When ZrVIr intermetallic (Amm2, No. 38) is calculated with r²SCAN, the electrons per atom (filled shells, Zr 4d) is 3.1, the band centre from the Fermi level (filled shells, Zr 4d) is -2.15 eV, the electrons per atom (filled shells, V 3d) is 3.9, the band centre from the Fermi level (filled shells, V 3d) is -1.60 eV, the electrons per atom (filled shells, Ir 5d) is 7.9 and the band centre from the Fermi level (filled shells, Ir 5d) is -3.58 eV. When potassium copper phosphide (K₂CuP) (Cmcm, No. 63) is calculated with r²SCAN+rVV10, the electron density of states mass is 0.49 m_e, the effective density of conduction states at 300 K is 8.6e+18 per cm³, the distance to the next conduction band is 0.49 eV, the hole mass is 3.1 m_e, the hole density of states mass is 2.8 m_e and the effective density of valence states at 300 K is 1.2e+20 per cm³. When Sb2S3 (P21/c) is calculated with r²SCAN+rVV10, the electron mass (at 6° from the normal to the bc plane) is 0.48 m_e, the electron mass (along b) is 1.6 m_e and the electron mass (at 6° from c) is 2.2 m_e. We ran r²SCAN on V₆WRh intermetallic (Cmmm, No. 65) and found that its energy of formation is -0.20 eV/atom. We ran HSE06 on ordered Rb₂.₅Li₀.₅Sb (P6₃/mmc, No. 194) and found that its calculated least direct gap is 0.94 eV, its calculated band gap with spin-orbit coupling is 0.75 eV and its calculated least direct gap with spin-orbit coupling is 0.78 eV. We ran r²SCAN+U on KPuBr6 (R-3) and found that its mean Bader basin volume (K) is 23.8 Å³, its mean Bader basin volume (Pu) is 18.2 Å³ and its mean Bader basin volume (Br) is 42.2 Å³. We ran HSE06 on Bi2HfS5 (Cmcm) and found that its calculated band gap is 2.11 eV. When C₈H₉N₃O₃ (P2₁, No. 4) is calculated with r²SCAN+rVV10, the nearest neighbours (H–N) is 1.02 Å, the nearest neighbours (C–H) is 1.08 Å, the nearest neighbours (O–N) is 1.23 Å, the nearest neighbours (C–O) is 1.24 Å and the nearest neighbours (C–C) is 1.38 Å. When Rb2LiNp3O12 (R-3m) is calculated with r²SCAN, the quadrupole coupling size (Li) is 0.033 MHz, the highest NQR line (Li) is 0.016 MHz, the field gradient Vzz (Np) is 118 ×10²¹ V/m² and the field gradient's asymmetry (Np) is 0.19. When K2GeP2 (Ibam) is calculated with r²SCAN+rVV10, the field gradient Vzz (K) is 2.26 ×10²¹ V/m², the field gradient's asymmetry (K) is 0.62, the quadrupole coupling size (K) is 3.30 MHz, the highest NQR line (K) is 1.75 MHz, the field gradient Vzz (Ge) is -1.31 ×10²¹ V/m² and the field gradient's asymmetry (Ge) is 0.69. We ran r²SCAN + SOC on NaLiZnH4 (Cmcm) and found that its valence spin splitting is 0.00 meV, its valence spin splitting coefficient α is 0.00 eV Å, its conduction spin splitting is 0.00 meV and its conduction spin splitting coefficient α is 0.00 eV Å. We ran r²SCAN + SOC on PbInS₂Cl (P2₁/m, No. 11) and found that its valence spin splitting is 0.00 meV, its valence spin splitting coefficient α is 0.00 eV Å, its conduction spin splitting is 0.00 meV and its conduction spin splitting coefficient α is 0.00 eV Å. When BaCu₂GeSe₄ (P3₁21, No. 152) is calculated with r²SCAN+rVV10, the quadrupole coupling size (Cu) is 8.66 MHz, the highest NQR line (Cu) is 4.68 MHz, the field gradient Vzz (Ge) is -1.39 ×10²¹ V/m², the field gradient's asymmetry (Ge) is 0.57, the quadrupole coupling size (Ge) is 6.61 MHz and the highest NQR line (Ge) is 1.07 MHz. When LaNI (C2/m, No. 12) is calculated with r²SCAN+rVV10, the electron mass (along b) is 0.73 m_e and the electron mass (at 2° from a) is 2.7 m_e. When Ti₄PdAl intermetallic (P4/mmm, No. 123) is calculated with r²SCAN, the field gradient Vzz (Pd) is -9.58 ×10²¹ V/m², the field gradient's asymmetry (Pd) is 0.00, the quadrupole coupling size (Pd) is 153 MHz, the highest NQR line (Pd) is 45.9 MHz, the field gradient Vzz (Al) is -0.71 ×10²¹ V/m² and the field gradient's asymmetry (Al) is 0.00. We ran r²SCAN on Ba₂Sc₂(B₂O₅)(BO₃)₂ (C2/c, No. 15) and found that its distance to the next valence band is 0.00 eV.